Computed values

Formula, Symmetry, System, Functional, Remark, ΔE_f [eV/atom]
Au2InSn, P-3m1, 2 + 2 superlattice, r²SCAN+D3(BJ)-ATM, -, -0.22
hexagonal AuSrAs, #194, -, PBEsol, -, -0.93
monoclinic GaAlCu2Te4, #7, (2+2) SL, r2SCAN, -, -0.39
Pd4Si, Cmmm, -, r2SCAN, -, -0.47
hexagonal GaAlAu4Mg2, #187, (2+2) SL, PBEsol, -, -0.51
monoclinic V2BiInO8, #13, (2+2) SL, PBEsol, -, -1.98
hexagonal InNiPtY, #186, -, HSE06, doubtful: it includes the strain energy of another functional's geometry, -0.82
tetragonal ZnRhIrTa, #119, -, PBEsol, -, -0.58
cubic Hf2C, #227, -, r2SCAN, -, -0.83
monoclinic Al3CuAg2WMo, #6, (2+2) SL, PBEsol, -, 0.17
orthorhombic InFeCrY2, #47, (1+1) SL, OFR2, doubtful: it includes the strain energy of another functional's geometry, -0.06
tetragonal GaIr2Mo, #123, -, LAK, doubtful: it includes the strain energy of another functional's geometry, -0.44